Calculated properties

Q: What does transition-state theory on r2SCAN+rVV10 give for the reaction HfCl4 → HfCl3* + Cl* at a full inhibitor layer of hexafluoroacetylacetone (enol) (bound by Hhfac → C5HO2F6* + ½ H2; 2.7 per nm²) on Cu (111), bare (supercell area 1.48 nm², p_gas = 10 Pa) (remark: not checked against measurements; from a constrained structure, not a true saddle; the inhibitors move aside, over an unknown barrier; the top may be a constrained point on the way into the layer; with estimated vibrations)?
A: The log10(r_net / s⁻¹) per site at 150 °C, competing reactions neglected is -2.8, the log10(r_net / s⁻¹) per site at 250 °C, competing reactions neglected is -2.2 and the log10(r_net / s⁻¹) per site at 350 °C, competing reactions neglected is -1.9.

Task: estimate the transition-state theory on r2SCAN+rVV10 result for the reaction RuCpEt(CO)2 → Ru(C5H5)(CO)2* + Et* (RuCpEt(CO)2 = dicarbonyl(cyclopentadienyl)(ethyl)ruthenium) at a full inhibitor layer of acetic acid (bound by AcOH → C2H3O2* + ½ H2; 5.6 per nm²), less one molecule per cell, on bare TiN(100) (1.78 nm² cell, gas at 10 Pa) (remark: not checked against measurements; the product can fall back, so it assumes a further step that takes 1 s; with estimated vibrations).
Answer: log10(r_net / s⁻¹) per site at 150 °C, competing reactions neglected -9.5, log10(r_net / s⁻¹) per site at 250 °C, competing reactions neglected -10.4 and log10(r_net / s⁻¹) per site at 350 °C, competing reactions neglected -11.1

Task: estimate the transition-state theory on optB88-vdW//r2SCAN+rVV10 result for the reaction [C4H9S]* + MoCl5 → Cl* + [C4H9S]MoCl4 at a full inhibitor layer of butanethiol (bound by BuSH + NH2* → C4H9S* + NH3; 3.4 per nm²), less one molecule per cell, on Si(100)-(2×1), with one NH2 and one H on each dimer, and every NH2 on the same side of the row (1.18 nm² cell, gas at 10 Pa) (remark: not checked against measurements; an unconfirmed saddle; with estimated vibrations).
Answer: log10(r_net / s⁻¹) per site at 250 °C, competing reactions neglected 2.0, log10(r_net / s⁻¹) per site at 400 °C, competing reactions neglected 1.4 and log10(r_net / s⁻¹) per site at 550 °C, competing reactions neglected 1.0

Q: What does transition-state theory on r2SCAN+rVV10 give for the reaction [C8H17O3P]H* + HfCp(NMe2)3 → [C8H17O3P]Hf(C5H5)(NMe2)2* + HNMe2 (HfCp(NMe2)3 = (cyclopentadienyl)tris(dimethylamido)hafnium) at a full inhibitor layer of octylphosphonic acid (bound by OctPO3H2 + OH* → PC8H17O3* + H* + H2O; 5.0 per nm²), less one molecule per cell, on amorphous HfO2 with 6.7 OH per nm² (1.19 nm² cell, gas at 10 Pa) (remark: not checked against measurements; from a constrained structure, not a true saddle; one patch of a glass that a learned potential made; the final products' energy is unknown; the reference layer relaxed to a lower form; with estimated vibrations)?
A: The log10(r_net / s⁻¹) per site at 150 °C, competing reactions neglected is -55.3, the log10(r_net / s⁻¹) per site at 250 °C, competing reactions neglected is -46.1 and the log10(r_net / s⁻¹) per site at 350 °C, competing reactions neglected is -39.8.

Task: estimate the transition-state theory on optB88-vdW//r2SCAN+rVV10 result for the reaction [C4H7O2]* + Ru(tmm)(CO)3 → [C4H7O2]Ru(tmm)(CO)2* + CO (Ru(tmm)(CO)3 = tricarbonyl(trimethylenemethane)ruthenium) at a full inhibitor layer of butanoic acid (bound by nPrCOOH → C4H7O2* + ½ H2; 6.3 per nm²) on Ru (0001), bare (supercell area 1.57 nm², p_gas = 10 Pa) (remark: not checked against measurements; from a constrained structure, not a true saddle; the final products' energy is unknown; with estimated vibrations).
Answer: log10(r_net / s⁻¹) per site at 150 °C, competing reactions neglected -62.8, log10(r_net / s⁻¹) per site at 250 °C, competing reactions neglected -51.0 and log10(r_net / s⁻¹) per site at 350 °C, competing reactions neglected -43.0

Task: estimate the transition-state theory on r2SCAN+rVV10 result for the reaction Hf(NMe2)4 → C8H23HfN4* + H* (by C-H scission; Hf(NMe2)4 = tetrakis(dimethylamido)hafnium) at a full inhibitor layer of CF3C2H4SH (bound by CF3C2H4SH → C3H4SF3* + ½ H2; 6.1 per nm²), less one molecule per cell, on bare W(110) (1.48 nm² cell, gas at 10 Pa) (remark: not checked against measurements; the reference layer relaxed to a lower form; with estimated vibrations).
Answer: log10(r_net / s⁻¹) per site at 150 °C, competing reactions neglected -27.6, log10(r_net / s⁻¹) per site at 250 °C, competing reactions neglected -23.6 and log10(r_net / s⁻¹) per site at 350 °C, competing reactions neglected -20.9

Q: What does transition-state theory on r2SCAN+rVV10 give for the reaction O-H* + MoO2Cl2 → O-MoO2Cl* + HCl at a full inhibitor layer of (dimethylamino)dimethyl(3,3,3-trifluoropropyl)silane (bound by SiMe2(C2H4CF3)(NMe2) + H* → SiC5H10F3* + C2H7N; 2.1 per nm²) on amorphous SiO₂ with 4.1 OH/nm² (supercell area 1.45 nm², p_gas = 10 Pa) (remark: not checked against measurements; an unconfirmed saddle; one patch of a glass that a learned potential made; the slab has a lower form; with estimated vibrations)?
A: The log10(r_net / s⁻¹) per site at 250 °C, competing reactions neglected is -4.1, the log10(r_net / s⁻¹) per site at 400 °C, competing reactions neglected is -3.4 and the log10(r_net / s⁻¹) per site at 550 °C, competing reactions neglected is -2.9.

Q: What does transition-state theory on ωB97M-V//r2SCAN+rVV10 give for the reaction GeCl4 → GeCl3* + Cl* (with one of the surface's OH pulled off it and onto the Ge, so that the unit has no bond to the surface) on amorphous Al₂O₃ with 7.2 OH/nm² (supercell area 1.11 nm², p_gas = 10 Pa) (remark: r2SCAN+rVV10 missed its lab check on sticking probabilities; a lower path may exist; a product has no bond to the surface, and might desorb; includes a surface proton's move; one patch of a glass that a learned potential made; the product can fall back, so it assumes a further step that takes 1 s; the saddle may be that of another motion; the slab has a lower form; with estimated vibrations)?
A: The log10(r_net / s⁻¹) per site at 150 °C, competing reactions neglected is -1.3, the log10(r_net / s⁻¹) per site at 250 °C, competing reactions neglected is -3.3, the log10(r_net / s⁻¹) per site at 350 °C, competing reactions neglected is -5.0 and the log10(r_net / s⁻¹) per site at 450 °C, competing reactions neglected is -6.2.

Task: estimate the transition-state theory on r2SCAN+rVV10 result for the reaction C4H10O3P* + H2O → BuPO3H2 + OH* at a full inhibitor layer of butylphosphonic acid (bound by BuPO3H2 → PC4H10O3* + ½ H2; 5.2 per nm²) on uncovered cubic TaN(100) in a distorted form (supercell area 1.54 nm², p_gas = 10 Pa) (remark: this method missed its lab check on layers' densities and losses; a structure isn't fully relaxed; other bonds change too; the ideal slab's distortion is peculiar to this cell; the reference surface relaxed to a lower form).
Answer: log10(r_net / s⁻¹) per site at 150 °C, competing reactions neglected -20.9, log10(r_net / s⁻¹) per site at 250 °C, competing reactions neglected -15.1, log10(r_net / s⁻¹) per site at 350 °C, competing reactions neglected -11.1 and log10(r_net / s⁻¹) per site at 450 °C, competing reactions neglected -8.2